Calculated properties

the reaction Al(CH3CH(CH2)CH3)2I* → Al(CH3CH(CH2)CH3)I* + CH3CH(CH2)CH3* on Al-terminated Al3Ti(110) was studied in r2SCAN+rVV10//rev-vdW-DF2 (remark: the same calculation in rev-vdW-DF2 missed its lab check; no saddle, as the path falls straight to the products; the top lies below the separated reactants or products), where its energy of the proposed path's top above the adsorbed reactant equals -0.05 eV and its energy of the proposed path's top relative to the gas-phase reactant equals -1.63 eV.
the oxidative addition MoCl4(g) + N2H4(g) → Mo(NH2)2Cl4(g) was studied in PBE0-D3(BJ) on a saddle from the learned potential OrbMol-v2 (remark: not checked against measurements; DFT didn't confirm this saddle), where its transition-state electronic energy relative to the separated reactants (singlet path, step 2 of 2) equals 62.9 kJ/mol.
the reaction SiF2N(CH3)2* → SiFN(CH3)2* + F* on Si-terminated hexagonal MoSi2(10-11) was studied in RPBE//rev-vdW-DF2 (remark: not checked against measurements), where its reaction energy (each species adsorbed separately) equals 0.10 eV.
Within rev-vdW-DF2, the reaction CH3CH* + O* → CH3C* + OH* on the Mo(321) surface (remark: this method missed its lab check) is found to have an activation barrier from the separately adsorbed reactants of 0.98 eV.
Within B2GP-PLYP-D3(BJ)//ωB97X-D3(BJ), the gas-phase reaction e + Cr(PF3) → PF3⁺ + Cr + 2e (remark: not checked against measurements) is found to have a thermochemical threshold energy at 0 K of 11.33 eV.
Within rev-vdW-DF2, the reaction Ru(cymene)(chd)* → Ru(cymene)* + chd* on Ru(0001) precovered with 0.6 cymene per nm² (1.59 nm² cell, chd: 1,3-cyclohexadiene, cymene: p-cymene) (remark: DFT didn't follow the whole path; the saddle is mainly another motion than the bond's breaking) is found to have a Ru-C distance in the transition state (breaking bond) of 3.86 Å, a magnitude of the transition state's imaginary frequency (rigid slab) of 96 cm-1, a net Bader charge on the adsorbate in the transition state of -0.35 e and a zero-point correction to the forward barrier of -0.12 eV.
H2 adsorbed on amorphous HfO2 surface with 6.7 OH groups per nm² on which MoF6 has dissociated into adsorbed MoF5 and F (one O atom moves from the surface to Mo as the product relaxes) (1.19 nm² of surface per supercell) was studied in rev-vdW-DF2//r2SCAN+rVV10 (remark: not checked against measurements; one patch of a glass that a learned potential made; the precursor's own reaction is doubtful), where its molecular adsorption energy (negative if bound) equals -0.06 eV.
An In atom (with a share of the trapped electrons; neighbours O at 2.10, 2.12 and 2.15 Å; nearest metal Ga at 3.12 Å; 1.69 Å from the defect) at an O vacancy (charge 0; the missing O was bonded to 3 In and 1 Ga; nearest metals In at 1.7 Å, In at 2.2 Å, Ga at 2.2 Å, In at 2.3 Å and Ga at 3.5 Å) in amorphous InGaZnO4 was studied in HSE06 ΔSCF on r2SCAN geometries (remark: not checked against measurements; a learned potential made the glass; it may ionize in a larger cell), where its core-level In 3d binding-energy shift (relative to its element's mean in the defect-free film) equals -0.96 eV.